| compound | symmetry | system | method | result |
|---|---|---|---|---|
| HfWO5 | Pm | +2% biaxial strain in the (001) plane, other dimensions held | GGA-PBEsol | strain energy 12.17 meV atom⁻¹; average in-plane normal stress (+ tensile, − compressive) 7.288 GPa |
| PtRu₃ | #187 | biaxial ε∥ = -1%, (0001) plane | PET-MAD-S 1.6 (machine-learned potential) | strain energy 4.715 meV atom⁻¹; average in-plane normal stress (+ tensile, − compressive) -5.564 GPa |
| HfZr2TiO8 | P-42m | -1.5% uniaxial strain along [001] | SevenNet-l3i5 (machine-learned potential) | strain energy 2.196 meV atom⁻¹; tension-positive uniaxial stress -4.200 GPa |
| Zn₂SSe | #156 | uniaxial [112̄0] strain of -0.75% | PET-OMat-S (machine-learned potential) | strain energy 0.297 meV atom⁻¹; tension-positive uniaxial stress -0.598 GPa |